Computed values

| Formula | Space group | Functional | Result |
|---|---|---|---|
| lanthanum yttrium oxide | R-3 | r²SCAN | net moment 0.00 μB per atom |
| LuCuThS4 | P4122 | r²SCAN | density 5.98 g/cm³; energy above competing phases 116 meV/atom; cohesive energy 5.49 eV/atom |